Simulation summary

Calculations on Hg at the Al position (Hg_Al) (site 4 of 6) in monoclinic Ru2NiAgAl6 (C2, no. 5) (site fraction 1/18) with vdW-DF (remark: doubtful: it includes the strain energy of another functional's geometry) yield an energy of substitution of 1.42 eV.
With DFT-LDA, we obtain for a thin (11-20)-oriented layer of ScCuO2 (around 10 Å in thickness) an E_vac − E_CBM of 2.38 eV.
With r²SCAN, we obtain for a (001) slab of orthorhombic YNiGa2 (Cmcm, no. 63) (film 9.9 angstroms in thickness) a work function of 4.25 eV.
Calculations on a neutral vacant Zr site (Va_Zr) in tetragonal ZrVF6 (I4/mmm, no. 139) (32-site supercell, all Δμ = 0 relative to the elemental phases) with GGA-PBEsol (remark: doubtful) yield a formation enthalpy of 6.81 eV.
Calculations on Sc4OsCl4 (C2/c) with MACE-MPA-0 (machine-learned potential) yield a volume per atom of 22.4 Å³/atom.
Calculations on hexagonal TiNb2C (P63/mmc, no. 194) with r²SCAN yield a cell length a of 3.087 Å, a cell length c of 14.66 Å, a density of 6.745 g cm⁻³, an avg. NN distance rNN of 2.389 Å and a closest atom–atom distance of 2.192 Å.
Calculations on a (010) slab of orthorhombic HfCoSi (Pnma, no. 62) (film 7.6 angstroms in thickness) with GGA-PBEsol yield a work function of 4.44 eV.
Calculations on Pb at the In position (Pb_In) in monoclinic In2GeSiO7 (Cm, no. 8) (site fraction 1/6) with HSE (remark: doubtful: it includes the strain energy of another functional's geometry) yield an energy of substitution of 2.62 eV.
Calculations on the (110) surface of B19 WIr (Pmma) (3.5 Å film) with r2SCAN+SOC yield a work function of 4.58 eV.
As measured, CdIn2S2Se2 (phase not stated) has a band gap of 1.95 eV (298 K). With r2SCAN50, we obtain for CdIn2S2Se2 (C2) a calculated widest band gap in the vicinity of the Fermi level of 4.621 eV and a calculated energy gap between occupied and unoccupied states of 4.621 eV.
Calculations on the (010) surface of CdZnSSe (Pm) (14.1 Å film) with vdW-DF-cx (remark: doubtful: it includes the strain energy of another functional's geometry) yield an E_surf of 0.49 J/m2.
With GGA-PBEsol, we obtain for Zn at the Pd position (Zn_Pd) (site 5 of 5) in tetragonal MnPd12Au3 (P4/mmm, no. 123) (site fraction 1/24) a density of states within about 0.4 eV of the Fermi energy of 1.076 states/eV per atom, a near-EF spin polarization of 4.60 % and a maximum local spin moment of 3.900 μ_B.